stannite-type CdCu2SiTe4 (temperature: 600, carriers: electrons, doping: 19) was studied in r2SCAN, where its rate at which polar phonons scatter electrons in the pure crystal at 600 K equals 31.9 per ps, its electrons' deformation potential equals 4.7 eV, its electronic permittivity, as AMSET was given it equals 10.8, its static permittivity, as AMSET was given it equals 12.7, its polar phonon's effective energy equals 19 meV and its longitudinal modulus, as AMSET was given it equals 85 GPa.
Within AMSET without the carriers' screening of phonons (r²SCAN's bands fitted to HSE06's, with spin-orbit coupling), SnGa4Sb2Te (space group I-42m) is found to have a rate at which polar phonons scatter electrons in the pure crystal at 600 K of 7.9 per ps.
Within AMSET without the carriers' screening of phonons (r²SCAN's bands fitted to HSE06's, with spin-orbit coupling), Cu2ZnSiTe4 (space group I-4) (temperature: 600, bands: hse06, carriers: electrons, doping: 19) is found to have a rate at which polar phonons scatter electrons in the pure crystal at 600 K of 29.9 per ps and a Seebeck coefficient with 10¹⁹ electrons per cm³ at 600 K by AMSET of -304 μV/K.
BiSb3Te6 (space group R3m) (temperature: 600, bands: hse06, carriers: electrons, doping: 19) was studied in AMSET without the carriers' screening of phonons (r²SCAN's bands fitted to HSE06's, with spin-orbit coupling), where its rate at which polar phonons scatter electrons in the pure crystal at 600 K equals 49.5 per ps and its Seebeck coefficient with 10¹⁹ electrons per cm³ at 600 K by AMSET equals -138 μV/K.